DFT results

[PBEsol + defect scattering theory] Al3Zr [I4/mmm], Ti on Zr's site, D023 structure (remark: not checked against measurements): direction-averaged residual resistivity per atomic percent in the dilute limit = 0.254 μΩ cm per at.%
[RPBE + defect scattering theory] Nb [Im-3m], Cu on Nb's site: residual resistivity increase per at.% of defects, dilute limit = 3.67 μΩ cm per at.%
[LAK + defect scattering theory] PtSi [Pnma, #62], H interstitial (remark: not checked against measurements; the crystal distorts easily, so it may depend on the cell; may depend on the cell's size; may not be converged with the cell's size): direction-averaged residual resistivity per atomic percent in the dilute limit = 19.4 μΩ cm per at.%
[r2SCAN + defect scattering theory] AlZr [Cmcm, #63], N interstitial (remark: not checked against measurements): direction-averaged residual resistivity per atomic percent in the dilute limit = 15.0 μΩ cm per at.%, a-axis residual resistivity per atomic percent in the dilute limit = 8.49 μΩ cm per at.%, Δρ_0,b/c in the dilute limit = 20.2 μΩ cm per at.%, residual resistivity increase per at.% of defects along [001], dilute limit = 16.4 μΩ cm per at.%